Computed values

With LDA, we obtain for TiPdPtIn in F-43m a DOS within ~0.2 eV of EF of 0.788 states/eV per atom and an average Fermi velocity of 3.081 10⁵ m/s.

With PET-MAD-S 1.6 (machine-learned potential), we obtain for Sn2GeSe2S in Cm (remark: doubtful: it relaxed to a cell whose proportions differ from the given one's by over 8%) a shear modulus (VRH average) of 16.36 GPa, a polycrystalline Young's modulus (Hill) of 41.15 GPa, a maximum zone-centre phonon frequency ω_max of the modelled cell of 240.2 cm-1, a Voigt-Reuss-Hill Poisson ratio ν_VRH of 0.258, a speed of sound (longitudinal, polycrystalline) of 3.077 km s⁻¹ and a vt (polycrystal) of 1.758 km s⁻¹.